Q: What does PBE give for NaBiS2 (Cmmm, #65)?
A: The relative energy vs. Fdd2 ordering is -11.98 meV/atom.